First-principles data

Formula, Symmetry, Case, Method, Remark, Result
Sc (single atom) / free-standing pristine 1L 1T-HfSe₂, -, -, RPBE on r2SCAN+rVV10 geometries, not checked against measurements, barrier to cross the sheet from its landing position 2.32 eV
bare Pt(111), -, "reaction Pt(MeCp)Me3 → C9H15Pt* + H* (dissociative adsorption), 1.07 nm² cell", rev-vdW-DF2//r2SCAN+rVV10, not checked against measurements; a more strongly bound state lies off this path; its electronic state is in doubt, adsorption energy before reaction (negative if bound) -1.18 eV
4H-silicon carbide, -, "carbon-vacancy pair (CSi–VSi), on the hexagonal site of Si and the quasi-cubic site of Si, net spin 2 μB at charge 0 and 3 μB at charge -1, in a metastable form at charge 0", HISS, may be a broken-symmetry spin state; the spin is unsure; such values missed their lab check, emission bandwidth at 0 K for electron capture by a center of charge 0 0.33 eV; full width at half maximum of the emission band at 0 K for hole capture at charge -1 0.34 eV
reaction Ru(acac)2(CO)2* → Ru(acac)2(CO)* + CO* on Ru(10-15) precovered with 4.1 CH3 per nm², -, "1.69 nm² cell, acac: acetylacetonate", harmonic transition-state theory on RPBE//rev-vdW-DF2, "may be too fast, as any rise to the separated fragments isn't counted; the reactant is unbound in this method, so this means little", log₁₀ of the forward rate constant kf (s⁻¹) at 200 °C 12.4; log₁₀ of the forward rate constant kf (s⁻¹) at 300 °C 12.5; log₁₀ of the forward rate constant kf (s⁻¹) at 400 °C 12.6
the aqueous cleavage of the Si-H bond of SiH(GeH3)2-H (a cluster model of SiGe) by NH2O⁻, -, "3 further explicit waters, etchant at 1 mol/L, associative path", PBE0-D3(BJ)/SMD//B3LYP-D4, this method missed its lab check, "ΔG‡(25 °C, largest rise from reactants or any earlier minimum) 73.8 kJ/mol; log10 of the Eyring rate constant per bond (s⁻¹) at 25 °C and 1 M etchant -0.1"
wurtzite aluminum nitride, No. 186, "carbon-vacancy pair (CN–VN), charge 0, Cs symmetry", RPBE at r2SCAN's lattice, -, mean C–Al distance (defect C to 3 Al neighbours) 1.886 Å
Mo substituting for Si at the (131) twin boundary in C54 TiSi2, -, "one solute atom per 0.73 nm², with a the shortest axis and c the longest", DFT (PBEsol), not checked against measurements, "Rice-Wang ΔW_sep per solute, no solute migration to a better surface site after cleavage (< 0 embrittling) 0.29 eV"
gaseous SnMeI, -, name: iodo(methyl)tin, G0W0@ωB97X-D3(BJ)//ωB97X-D3(BJ), -, "binding energy of occupied level 1, counted from the highest, with levels of like energy grouped 8.5 eV"
1T-HfS2, P-3m1, Pt on Hf's site, r2SCAN+rVV10 with HSE06 band edges, -, "maximum stable charge state, q_max 0.00 e"
gaseous WF5(NEt2), -, name: (diethylamido)pentafluorotungsten, G0W0@ωB97X-D3(BJ)//ωB97X-D3(BJ), not checked against measurements, "binding energy of occupied level 1, counted from the highest, with levels of like energy grouped 10.3 eV; binding energy of occupied level 2, counted from the highest, with levels of like energy grouped 12.5 eV; binding energy of occupied level 3, counted from the highest, with levels of like energy grouped 13.3 eV; binding energy of occupied level 4, counted from the highest, with levels of like energy grouped 13.8 eV; binding energy of occupied level 5, counted from the highest, with levels of like energy grouped 14.0 eV; binding energy of occupied level 6, counted from the highest, with levels of like energy grouped 14.0 eV"
Hf(HCl)Cp2(NH)Cl adsorbed on Hf/N-terminated HfN(100), -, -, rev-vdW-DF2, "an adsorbate's ring lies on the surface, and has nearly left its metal", shortest Hf–N bond length between adsorbate and surface 2.19 Å; nearest-neighbor distance from adsorbate Hf to surface Hf 3.03 Å; shortest C–Hf bond length between adsorbate and surface 2.37 Å; shortest Cl–Hf bond length between adsorbate and surface 2.66 Å; shortest N–Hf bond length between adsorbate and surface 2.08 Å; d_max(C-C) within the adsorbate 1.49 Å
Al₈As₇Sb, No. 216, "boron at an interstitial site (Bᵢ), an ordered alloy", DFT (r2SCAN), -, distance between B and its nearest neighbor Al in the +1 charge state 2.07 Å; distance between B and its nearest neighbor Al in the 0 charge state 2.10 Å; distance between B and its nearest neighbor Al in the -1 charge state 2.07 Å
F_O in amorphous In-Ga oxide (In:Ga = 3:1), -, "at an O site originally bonded to Ga at 1.82 Å, In at 2.23 Å, In at 2.24 Å", DFT (r2SCAN), a learned potential made the glass; not checked against measurements; one site in one model, "Fermi level, counted upwards from the conduction band minimum, at which the ion takes two electrons and parts into a neutral O vacancy and a distant ion (charge +1) 1.07 eV"
NiSi, Pnma, "randomly placed In atoms on Si sites, 12.0 per 100 lattice sites, or 24% of the Si sites", DFT (PBEsol), "a cell changed shape, which a film might not allow", theoretical density 6.96 g cm⁻³; (V − V_perfect)/V_perfect at equal number of lattice sites (uncertainty ≥ 0.5 pp) 8.5 %
a free-standing (101) film of 5 cation layers cut from tetragonal (P42/nmc) HfO2, -, "indexed on a 3.6 × 3.6 × 5.2 Å cell, with 4 × (O added as a peroxide) on each face per 45 Å² cell", r2SCAN+rVV10, not checked against measurements; it may have no barrier to the lower form; only metastable, "mean bond length of μ_3 peroxide O at the surface 2.27 Å; mean Bader charge, peroxide O with CN = 3 (cations), surface -0.71 e"
a-InGaZnO (In:Ga:Zn = 3:2:1), -, "O atom (neighbours Ga at 1.80 Å (which has 4 O), In at 2.15 Å (6 O), In at 2.22 Å (6 O); 2.6 Å from the defect) at an O vacancy (charge 0; the missing O was bonded to 1 In, 2 Ga and 1 Zn; nearest metals Ga at 1.8 Å, In at 1.8 Å, Zn at 2.5 Å, Ga at 2.5 Å and Ga at 3.5 Å), 1 eV broadening, energy scale calibrated to ZnO's measured peak", r2SCAN with half a core hole, not checked against measurements; a learned potential made the glass, "O K-edge absorption intensity at the top of peak 1 of 3 (as a cross section) 1.16 Mb; absolute height of the 2nd of 3 peaks in the oxygen K-edge absorption spectrum 1.20 Mb; O K-edge XAS peak height (absolute cross section, 3rd of 3 peaks) 0.48 Mb"
a-InGaZnO (In:Ga:Zn = 4:1:1), -, "O atom (bonded to 2 In and 1 Ga at 1.85 to 2.19 Å), defect-free, quenched sample 6", DFT (r2SCAN), such values missed their lab check; a learned potential made the glass, ¹⁷O NMR quadrupolar coupling parameter C_Q 3.77 MHz; quadrupolar asymmetry 0.30
Mo vacancy near the interface of a-HfO₂ on single-layer MoS₂, -, "3.0 Å into the monolayer MoS2 from interface 1, at a site bonded to 6 S, Fermi level at the VBM of monolayer MoS2, against bcc Mo", r2SCAN+rVV10, one site in one model; includes a wider rearrangement of the stack; not converged with the cell's size; not checked against measurements, "ΔEf, charge state +4 4.31 eV; ΔEf, charge state +2 5.09 eV"
extra scandium atom in sp² amorphous BN, -, "charge +3, mean over cells' lowest sites", DFT (r2SCAN), the glass is a bond-switching model, "Bader effective charge of Sc, positive for electron loss 1.99 e; net magnetic moment (spin) 0.0 Bohr magnetons"
zincblende GeSi, -, "copper at an interstitial site (Cuᵢ), an ordered alloy, net spin 0 μB at charge +1 and 1 μB at charge 0", HISS, this method missed its lab check, E(+1/0) - E_VBM 1.18 eV; E_CBM - E(+1/0) 0.17 eV
diplatinum silicide (Pt₂Si), No. 139, "freestanding (101) thin film (t = 1.65 nm), 15 atomic layers, both faces Pt-terminated and cut 0.82 Å above the next Si layer", RPBE on rescaled r2SCAN geometries, this method missed its lab check on elements' work functions, WF 4.84 eV
HfO₂ with the monoclinic P21/c structure and 6.25% cationic substitution by Sn, -, "clamped to the polar phase's (111) plane at -2% biaxial strain, in its own lowest orientation, one quasi-random Hf30Sn2O64 cell", DFT (PBEsol), not checked against measurements; the monoclinic phase is strongly distorted, relative energy (polar Pca2_1 film = 0) -7.6 meV per formula unit
ferroelectric orthorhombic (Pca2_1) Hf₀.₅Zr₀.₅O₂(001) sandwiched between short-circuited Nb(001) electrodes, -, "8 cation planes thick, ordered alloy, bcc Nb strained to fit the film, abrupt single-domain model, polarization counted from cubic fluorite", r2SCAN+rVV10, not checked against measurements, bulk-normalized out-of-plane polarization at the film's midplane 94 %
tantalum nitride (TaN), No. 225, "freestanding (111) thin film (t = 0.38 nm), 3 atomic layers, both faces Ta-terminated, 300 K, current along [1-21]", RPBE on rescaled r2SCAN geometries, not checked against measurements, ballistic conductance per width G/W at -0.2 eV relative to the Fermi level 4.94 G₀/nm; ballistic conductance per width G/W at -0.1 eV relative to the Fermi level 5.17 G₀/nm; ballistic conductance per width G/W at +0.1 eV relative to the Fermi level 5.65 G₀/nm; ballistic conductance per width G/W at +0.2 eV relative to the Fermi level 5.91 G₀/nm
α-quartz silica, -, "sulfur-zirconium pair (SO–ZrSi), net spin 0 μB at charge 0 and 1 μB at charge -1", hybrid DFT (HSE06), "such barriers missed their lab check, and real ones can be far lower", "classical electron-capture energy barrier from the crossing of the configuration-coordinate curves, initial charge 0 0.04 eV; Marcus barrier for electron capture in charge state 0 0.04 eV"
"loss of one Cl atom from adsorbed IrCl₃ to the Ir(111) surface, leaving IrCl₂* and Cl*, at a zinc precoverage of 15.5 atoms per nm²", -, 1.03 nm² cell, harmonic transition-state theory on RPBE//rev-vdW-DF2, "it may split as it lands; may be too fast, as any rise to the separated fragments isn't counted", log₁₀ of the forward rate constant kf (s⁻¹) at 200 °C 9.2; log₁₀ of the forward rate constant kf (s⁻¹) at 300 °C 9.8; log₁₀ of the forward rate constant kf (s⁻¹) at 400 °C 10.2
clean GaAs(110) surface, -, "F atom (in FN; bonded to N) of reacted NF3 (split into FN (on As and Ga) and 2 × F (on Ga)), coverage 0.74 per nm²", r2SCAN on r2SCAN+rVV10 geometries, "other products may be lower; less sure, as electrons probably drifted into a level that the hole pulls down", "final-state Bader charge of F, including the core-hole charge 0.15 e; extra electrons in the adsorbate's Bader volumes with the core hole relative to the ground state (overestimate of charge transfer) 0.66"
monolayer of WS2, -, "one impact of a neutral 5 eV Cl atom, incident along the normal, aimed at a point 0.1 Å from the highest W atom, on a line that passes 1.77 Å from S at the top and 1.80 Å from S at the top, slab at 0 K, at the moment of the greatest force on the projectile", r2SCAN+rVV10 on r2SCAN geometries, "not checked against measurements; one trajectory, not a mean", system potential energy measured from that of the unperturbed target and the free projectile 3.39 eV
amorphous gallium-zinc oxide (1:1 Ga:Zn), -, "O atom (bonded to 1 Ga and 3 Zn; to 1 Ga and 2 Zn without the defect; 2.71 Å from the defect) at interstitial H (charge +1; as a hydroxyl; nearest metals Ga at 2.3 Å, Zn at 2.4 Å, Zn at 2.5 Å, Ga at 2.7 Å and Ga at 2.8 Å)", LAK on r2SCAN geometries, such values missed their lab check; a learned potential made the glass, ¹⁷O NMR quadrupolar coupling parameter C_Q -3.54 MHz
AlAs₄In₃, No. 215, "platinum at an interstitial site (Ptᵢ), an ordered alloy, with the pure elements as reservoirs", hybrid DFT (HSE06), a lower state may be missing; a hybrid suits this metal reservoir poorly; not checked against measurements, ΔHf (EF = E_VBM + Eg/2) 1.04 eV; q minimizing the formation energy E_f(q) at EF = Eg/2 above the VBM 0.00 e; formation energy in the +1 charge state with the Fermi level at the valence band maximum 0.73 eV; formation energy in the 0 charge state with the Fermi level at the valence band maximum 1.04 eV
hexagonal gallium nitride, -, "calcium-phosphorus pair (CaGa–PN), charge 0, spin 1/2, about C3v symmetry, nucleus: Ga with 3 N at 1.91 to 1.95 Å and 1 P at 2.23 Å, 2.23 Å from the atom with the most spin, mean of 3 alike", hybrid DFT (HSE06), the isotropic part lacks core polarization, principal value of A(⁶⁹Ga) closest to zero -51.4 MHz; ⁶⁹Ga A-tensor eigenvalue of intermediate magnitude -55.6 MHz; largest-magnitude principal value of the ⁶⁹Ga hyperfine tensor -56.2 MHz
amorphous Ga-Zn oxide (Ga:Zn = 2:1), -, "Ga atom (bonded to 4 O at 1.82 to 1.86 Å), defect-free, quenched sample 6", DFT (r2SCAN), "such values missed their lab check; a learned potential made the glass; the sign means little, as η is near 1", NQCC C_Q for Ga-71 12.7 MHz; quadrupolar asymmetry 0.95